(11-20)-oriented trigonal Ga3As2Sb surface (P3m1), 6.2 Å film by MACE-MPA-0 (machine-learned potential) => specific surface energy 0.5 J m-2
(010)-oriented orthorhombic Ca2PbO4 surface (Pbam), 19.8 Å film by PET-OMAD-S (machine-learned potential) => specific surface energy 1.1 J m-2
TaNbN2 (Imm2), (100) surface, 7.4 Å film by DFT (PBE) => specific surface energy 2.9 J m-2
(110)-oriented tetragonal RuNiCu surface (I4mm), 7.3 Å film by MACE-MPA-0 (machine-learned potential) => specific surface energy 2.0 J m-2
(100)-oriented tetragonal CaIn surface (I4/mmm), 3.6 Å film by DFT (PBEsol) => specific surface energy 1.0 J m-2
(100)-oriented epsilon-Au3In surface, 9.4 Å film by SevenNet-0 (machine-learned potential) => specific surface energy 0.4 J m-2
SnO2 (I-42d), (110) surface, 6.2 Å film by DFT (r2SCAN) (remark: doubtful: it includes the strain energy of another functional's geometry) => specific surface energy 0.5 J m-2
ZrTaN2 (P-6m2), (11-20) surface, 9.2 Å film by PET-OMAD-S (machine-learned potential) => specific surface energy 2.6 J m-2
NbW4 (R-3m), (0001) surface, 13.9 Å film by PW91 (remark: doubtful: it includes the strain energy of another functional's geometry) => specific surface energy 3.3 J m-2
(010)-oriented orthorhombic ordered ThSi0.5Ge0.5 surface (Pmc2_1), 17.6 Å film by PET-MAD-S 1.6 (machine-learned potential) => specific surface energy 1.4 J m-2
(0001)-oriented hcp Ni surface (P6_3/mmc), 4.1 Å film by EAM (force field) => specific surface energy 1.4 J m-2 [expt.: Ni (Fm-3m): mean surface energy = 2.28 J/m² (solid-vapor surface)]
vacancy-ordered double perovskite Cs2SnBr6 (Fm-3m), (111) surface, 18.7 Å film by DFT (PBEsol) => specific surface energy 0.1 J m-2
(010)-oriented orthorhombic NiAsP surface (Pca2_1), 16.7 Å film by MACE-MPA-0 (machine-learned potential) => specific surface energy 0.6 J m-2
Hf2NbTi2C5 (Imm2), (010) surface, 4.5 Å film by DFT (r2SCAN) (remark: doubtful: it includes the strain energy of another functional's geometry) => specific surface energy 1.9 J m-2
(11-20)-oriented wurtzite ZnS surface (P6_3mc), 7.6 Å film by PBE+D4 (remark: doubtful: it includes the strain energy of another functional's geometry) => specific surface energy 0.6 J m-2
YPt2Si2 (P4/nmm), (100) surface, 8.4 Å film by rev-vdW-DF2 (remark: doubtful: it includes the strain energy of another functional's geometry) => specific surface energy 1.5 J m-2
(100)-oriented tetragonal WGeSi surface (I4mm), 8.1 Å film by DFT (r2SCAN) (remark: doubtful: it includes the strain energy of another functional's geometry) => specific surface energy 2.4 J m-2
(110)-oriented C11b WSi2 surface, 11.3 Å film by WC (remark: doubtful: it includes the strain energy of another functional's geometry) => specific surface energy 2.5 J m-2
(010)-oriented orthorhombic CoPtGeSi surface (Pmc2_1), 12.1 Å film by DFT (PBE) (remark: doubtful: it includes the strain energy of another functional's geometry) => specific surface energy 1.7 J m-2
(11-20)-oriented trigonal BaSb2O6 surface (P-31m), 10.8 Å film by MACE-MPA-0 (machine-learned potential) => specific surface energy 1.0 J m-2
(001)-oriented cubic MoAl12 surface (Im-3), 11.3 Å film by DFT (PBEsol) => specific surface energy 1.3 J m-2
(010)-oriented monoclinic YInScAlN4 surface (Cm), 3.5 Å film by SevenNet-0 (machine-learned potential) => specific surface energy 0.9 J m-2
(100)-oriented rutile-type ZrO2 surface, 9.8 Å film by rigid-ion Morse (force field) => specific surface energy 2.5 J m-2 [expt.: ZrO2 (amorphous): mean surface energy = 0.5 J/m² (surface in air, drop solution calorimetry)]
(100)-oriented tetragonal InGa2Sb3 surface (I-4m2), 6.6 Å film by PBEsol+D3 (remark: doubtful: it includes the strain energy of another functional's geometry) => specific surface energy 0.7 J m-2
(001)-oriented rock-salt GaN surface, 10.7 Å film by DFT (PBE) => specific surface energy 0.8 J m-2
Ga3NAs2 (Imm2), (100) surface, 7.6 Å film by PET-MAD-S 1.6 (machine-learned potential) => specific surface energy 0.6 J m-2
(100)-oriented PbFCl-type BaHCl surface, 4.4 Å film by rSCAN (remark: doubtful: it includes the strain energy of another functional's geometry) => specific surface energy 0.4 J m-2
AuIn2 (Fm-3m), (110) surface, 9.5 Å film by PET-OMAD-S (machine-learned potential) => specific surface energy 0.7 J m-2
(110)-oriented GaP surface, 11.7 Å film by PET-MAD-S 1.6 (machine-learned potential) => specific surface energy 0.9 J m-2 [expt.: surface energy = 1.9 J/m² (zinc-blende, (110) face)]
(100)-oriented tetragonal InBi surface (P4/nmm), 12.2 Å film by PET-OMAD-S (machine-learned potential) => specific surface energy 0.4 J m-2
(11-20)-oriented rhombohedral SrPbF4 surface (R-3m), 4.2 Å film by DFT (PBE) => specific surface energy 0.3 J m-2
(0001)-oriented ilmenite-type LiNbO3 surface, 14.2 Å film by DFT (PBE) (remark: doubtful: it includes the strain energy of another functional's geometry) => specific surface energy 0.3 J m-2